{"formula": "Pb4Hf2ZrSnO12", "sg": "Amm2", "xc": "r²SCAN", "remark": "doubtful: the cell and its end members may not have kept one structure", "E_mix (ref. Pb2HfZrO6 and Pb2HfSnO6, both Pmm2) [meV atom⁻¹]": -6.142}